Computed values

At the DFT-r2SCAN level, a (10-10)-oriented surface of TiTl$_{2}$LiCl$_{6}$ [P-3m1] (thickness t = 5.9 Å) shows an electron affinity (EA) of 3.89 eV.